We ran PBEsol on VHf7Sr8N16 [C2/m, monoclinic] and found that its magnetic moment is 0.0 μB per atom.
When Ga31TcSb8As24 [R3m, rhombohedral] is calculated with r²SCANh, the magnetic moment is 0.0 μB per atom.
We ran r²SCANh on Ag16Be7Ge8VS32 [C2, monoclinic] and found that its magnetic moment is 0.0 μB per atom.
When CaCs4Br6 [R-3c, rhombohedral] is calculated with r²SCAN+rVV10, the magnetic moment is 0.0 μB per atom.
When V6Mo5Ir [Immm] is calculated with r2SCAN, the magnetic moment is 0.0 μB per atom.
When Ni12GdB6 [R-3m, rhombohedral] is calculated with r2SCAN (remark: the magnetic order is undecided), the magnetic moment is 0.0 μB per atom.
When Sc3SbTe2 [C2/m, monoclinic] is calculated with r²SCAN+rVV10, the magnetic moment is 0.0 μB per atom.
We ran r2SCAN on Sn3Ru4Mg [I4/mmm, tetragonal] and found that its magnetic moment is 0.0 μB per atom.